## R-3m B6O(01-12) on I4/mcm Ba3SiO5(110)
r2SCAN+rVV10 with HSE06 band edges results
valence offset (film less substrate): 1.47 eV
conduction offset (film less substrate): -0.67 eV